First-principles data

Compound, Space group, Case, Theory, Remark, Result
monoclinic HfO2, "P21/c, no. 14", "Sc–W complex (Sc_Hf–W_Hf), charge 0, spin 1/2, about C1 symmetry, nucleus: O with 1 W at 1.98 Å, 1 Hf at 2.06 Å and 1 Sc at 2.09 Å, 1.98 Å from the atom with the most spin", r2SCAN on HSE06 geometries, -, quadrupole coupling eQVzz/h of ¹⁷O -2.60 MHz; net spin on the atom (in its Voronoi cell) 0.031 electrons
α-Al2O3, R-3c, "Ag on Al's site, charge +1, spin 1/2, about C1 symmetry, nucleus: O with 3 Al at 1.85 to 1.99 Å and 1 Ag at 2.12 Å, 2.12 Å from the atom with the most spin", hybrid DFT (HSE06), "the sign means little, as η is near 1", quadrupole coupling eQVzz/h of ¹⁷O -3.20 MHz; field-gradient asymmetry η 0.95
monoclinic ZrO2, -, "N–F complex (N_O–F_i), charge -1, spin 1/2, on the O site with 3 Zr at a mean 2.09 Å, about C1 symmetry, nucleus: O with 3 Zr at 2.05 to 2.11 Å, 2.45 Å from the atom with the most spin", r2SCAN on HSE06 geometries, "this charge is never the stable one; the sign means little, as η is near 1", quadrupole coupling eQVzz/h of ¹⁷O 0.55 MHz